First-principles data

vanadium monoselenide (VSe) (space group P63/mmc), (11-20)-oriented surface, thickness t = 7.3 Å | PW91 (remark: not the ground state; doubtful: it includes the strain energy of another functional's geometry) | E_surf: 0.60 J/m2
lithium aluminum hydride (LiAlH4) (space group P-43m), (110)-oriented surface, thickness t = 11.3 Å | AM05 (remark: doubtful: it includes the strain energy of another functional's geometry) | E_surf: 0.08 J/m2